First-principles data

According to DFT (r2SCAN), CaTi2Sb2O (space group P4/mmm) has a free-carrier plasma frequency of 0.87 eV, a Fermi velocity v_F (rms) of 2.06 ×10⁵ m/s, a figure of merit ρ_0λ of 140 ×10⁻¹⁶ Ω m², a minimum plasma frequency of 0.83 eV, a largest principal plasma frequency of 0.93 eV and a ρ_0λ along the best axis of 119 ×10⁻¹⁶ Ω m².